Simulation summary

Crystal  Case  Method  Density of states within about 0.2 eV of the Fermi level [states/eV per atom]
Pt2Mo-type VNi2(110)  8.1 Å film  DFT (PBEsol)  1.215